First-principles data

formula; symmetry; system; functional; result
(110) CsCl-type FeRh surface; -; 8.4 Å film; DFT-r2SCAN; "near-Fermi-level density of states (DOS, window half-width ≈ 0.2 eV) 0.556 states/eV per atom; spin polarization ratio near the Fermi energy -60.87 %; largest single-site spin moment (m_max) 3.395 μ_B"
HfSnSe4; I41/a; (001) surface, 13.7 Å film; DFT-PBEsol; surface energy σ 0.49 J/m²